DFT results

AuH4Rb3 in Pmmn / r2SCAN / shear modulus: 8.4 GPa / Young's modulus: 21.9 GPa / Poisson ratio: 0.30 / density: 4.51 g/cm³ / hydrostatic bulk modulus: 17.9 GPa / universal anisotropy index: 2.7